Calculated properties

gaseous NbCl4(OtBu)⁻ (doublet, anion of: (tert-butoxo)tetrachloroniobium) was studied in ωB97X-D3(BJ), where its minimum center–ligand bond length r(Nb–Cl) equals 2.356 Å, its largest Nb–Cl separation between centre and ligand equals 2.441 Å, its distance between the niobium and oxygen atoms equals 1.834 Å, its narrowest Cl–Nb–Cl angle equals 88 deg, its max. bond angle Cl-Nb-Cl equals 174 deg and its Cl-Nb-O bond angle (min.) equals 92 deg.